Calculated properties

HSE06 gives K5 Rb3 Se8 Th2 (space group P1) a ΔH_f of -1.52 eV per atom.